At the HSE level, C_i near SiO2 on polar-face 4H-SiC (model 3) (0.6 Å into the amorphous SiO2 from interface 2, the C face, (000-1), of 4H-SiC against SiO2, bonded to 1 C + 1 O at charge +2, bonded to 1 C + 1 H + 2 Si at charge -2) (remark: one site in one model; includes a wider rearrangement of the stack; the defect moves or rebonds away from this site; not converged with the cell's size; this method missed its lab check; includes rebonding) shows an optical charge-transition level from charge +2 to +1, relative to the 4H-SiC VBM of 3.05 eV, a relaxation energy after the vertical transition from charge +2 to +1 of 2.77 eV and a configuration coordinate displacement ΔQ for the +2/+1 transition of 15.0 amu^½ Å.